{"formula": "Cd2N2Se3S3", "sg": "P1", "xc": "optB88-vdW", "electronic DOS in a window of about ±0.4 eV centered on the Fermi energy [states/eV per atom]": 0.192}